Compound, Space group, Method, Result, measured
CaAl₃Au₄, #123, r²SCAN, ρ 10.60 g/cc; mean nearest-neighbour distance 2.793 Å; a-axis length 4.544 Å; unit-cell edge length c 6.893 Å; average distance from the Al site to its first coordination shell 2.910 Å, -
Co2NiCu3Sn6, R-3, r²SCAN, ρ 8.477 g/cc; mean nearest-neighbour distance 2.550 Å; a-axis length 6.950 Å; unit-cell edge length c 15.16 Å; mean bond length at the Ni site for 8-fold coordination 2.587 Å; mean bond length at the Co site for 8-fold coordination 2.567 Å, -
ZrNb₂N, #129, r²SCAN, ρ 7.857 g/cc; mean nearest-neighbour distance 2.321 Å; a-axis length 3.313 Å; unit-cell edge length c 11.21 Å; mean distance d_avg of the 5 nearest atoms from the Zr site 2.317 Å, -
Fr₂KTl₃Cl₆, #38, r²SCAN, ρ 4.800 g/cc; mean nearest-neighbour distance 3.089 Å; a-axis length 6.696 Å; b-axis length 6.696 Å; unit-cell edge length c 20.23 Å; average distance from the K site to its first coordination shell 3.033 Å, -
CaZn₃Bi₂N₆, #1, r²SCAN, ρ 6.925 g/cc; mean nearest-neighbour distance 2.064 Å; a-axis length 5.559 Å; b-axis length 6.032 Å; unit-cell edge length c 6.064 Å; mean bond length at the Zn site for 4-fold coordination 2.053 Å, -
TaWRu₃, #63, r²SCAN, ρ 14.53 g/cc; mean nearest-neighbour distance 2.579 Å; a-axis length 4.501 Å; b-axis length 15.09 Å; unit-cell edge length c 4.498 Å; mean distance d_avg of the 14 nearest atoms from the W site 2.883 Å, -
CaCuCN, #129, r²SCAN, ρ 4.666 g/cc; mean nearest-neighbour distance 1.798 Å; a-axis length 3.505 Å; unit-cell edge length c 7.510 Å; mean distance d_avg of the 4 nearest atoms from the Cu site 2.172 Å, -
CaZnAgSi₂, #119, r²SCAN, ρ 4.866 g/cc; mean nearest-neighbour distance 2.583 Å; a-axis length 4.186 Å; unit-cell edge length c 10.50 Å; mean distance d_avg of the 4 nearest atoms from the Zn site 2.557 Å, -
LuNbO₄, #36, r²SCAN, ρ 7.063 g/cc; mean nearest-neighbour distance 1.980 Å; a-axis length 3.788 Å; b-axis length 15.38 Å; unit-cell edge length c 5.359 Å; mean bond length at the Lu site for 9-fold coordination 2.563 Å, -
BaSr₅Mg₂Ag₄, #139, r²SCAN, ρ 4.468 g/cc; mean nearest-neighbour distance 3.422 Å; a-axis length 5.634 Å; unit-cell edge length c 24.72 Å; mean bond length at the Ba site for 13-fold coordination 3.676 Å; mean bond length at the Sr site for 13-fold coordination 3.673 Å, -
KAlSe₂O₈, #12, r²SCAN, ρ 3.430 g/cc; mean nearest-neighbour distance 1.752 Å; a-axis length 8.191 Å; b-axis length 5.285 Å; unit-cell edge length c 7.908 Å; conventional unit cell angle β 95.34 °, -
In₂Ga₃AlP₆, #115, r²SCAN, ρ 4.090 g/cc; mean nearest-neighbour distance 2.404 Å; a-axis length 3.957 Å; unit-cell edge length c 16.90 Å; mean distance d_avg of the 4 nearest atoms from the P site 2.430 Å, -
RhCuAl₄, #124, PBEsol, ρ 5.003 g/cc; mean nearest-neighbour distance 2.531 Å; a-axis length 5.855 Å; unit-cell edge length c 5.314 Å; mean distance d_avg of the 10 nearest atoms from the Rh site 2.554 Å, -
SnSe2, R3m, r2SCAN+D3(BJ), ρ 6.129 g/cc; mean nearest-neighbour distance 2.770 Å; a-axis length 3.783 Å; unit-cell edge length c 18.14 Å; mean distance d_avg of the 6 nearest atoms from the Sn site 2.771 Å, "SnSe2 (trigonal, P-3m1): density = 6.01 g/cm³"
Ga₂AlN₂Sb, #156, r²SCAN, ρ 5.310 g/cc; mean nearest-neighbour distance 2.067 Å; a-axis length 3.130 Å; unit-cell edge length c 11.66 Å; mean distance d_avg of the 4 nearest atoms from the Sb site 3.037 Å, -
Mg₅Co, #123, r²SCAN, ρ 2.622 g/cc; mean nearest-neighbour distance 2.868 Å; a-axis length 3.171 Å; unit-cell edge length c 11.37 Å; mean distance d_avg of the 8 nearest atoms from the Co site 2.633 Å, -
TaZnGa₂, #123, r²SCAN, ρ 10.48 g/cc; mean nearest-neighbour distance 2.771 Å; a-axis length 3.980 Å; unit-cell edge length c 3.857 Å; mean distance d_avg of the 12 nearest atoms from the Ga site 2.786 Å, -
Cu₂ZnIn₂Se₅, #8, r²SCAN, ρ 5.601 g/cc; mean nearest-neighbour distance 2.454 Å; a-axis length 21.27 Å; b-axis length 4.104 Å; unit-cell edge length c 5.763 Å; conventional unit cell angle β 105.7 °, -
SrHSCl, #186, HSE06, ρ 2.222 g/cc; mean nearest-neighbour distance 2.155 Å; a-axis length 4.564 Å; unit-cell edge length c 12.94 Å; mean distance d_avg of the 6 nearest atoms from the Cl site 3.271 Å, -
CaHfO₃, #12, r²SCAN, ρ 6.305 g/cc; mean nearest-neighbour distance 2.057 Å; a-axis length 11.72 Å; b-axis length 3.724 Å; unit-cell edge length c 6.479 Å; conventional unit cell angle β 96.70 °, -
Cu₄SSeTe₂, #156, r²SCAN, ρ 5.990 g/cc; mean nearest-neighbour distance 2.364 Å; a-axis length 3.843 Å; unit-cell edge length c 13.44 Å; mean distance d_avg of the 4 nearest atoms from the Cu site 2.423 Å, -
B₇N₅As₂, #119, r²SCAN, ρ 4.476 g/cc; mean nearest-neighbour distance 1.685 Å; a-axis length 2.802 Å; unit-cell edge length c 27.94 Å; mean distance d_avg of the 4 nearest atoms from the As site 1.944 Å, -
Cu₂C₄N₂H₄IBr, #1, HSE06+D3, ρ 3.308 g/cc; mean nearest-neighbour distance 1.468 Å; a-axis length 4.061 Å; b-axis length 7.058 Å; unit-cell edge length c 7.993 Å; mean bond length at the Br site for 3-fold coordination 2.513 Å, -
Sn₂Hg₃Se₂Te₃, #160, r²SCAN, ρ 8.241 g/cc; mean nearest-neighbour distance 2.964 Å; a-axis length 4.294 Å; unit-cell edge length c 52.24 Å; average distance from the Hg site to its first coordination shell 3.002 Å, -